According to r2SCAN+rVV10 with HSE06 band edges, a Co interstitial defect in sphalerite ZnTe (remark: a lower state may be missing; a further charge may be stable; a charge may not be stable) has a lowest stable charge of -2 e.